First-principles data

the study of doping limits (r²SCAN, against HSE06's band edges) run on zinc indium oxide ZnIn2O4 (space group P4122) finished: p-type pinning level E_pin − E_VBM = 2.10 eV